First-principles data

Formula & Symmetry & Case & Functional & Typical spacing from one tantalum atom to the closest other tantalum atom [Å] & Typical distance d(Ta–Cu) to the closest Cu atom [Å] & Typical spacing from one copper atom to the closest other copper atom [Å] \\
\hline
copper & Fm-3m & random substitution of copper by tantalum, 12.0 per 100 lattice sites & DFT (PBEsol) & 2.70 & 2.58 & 2.49 \\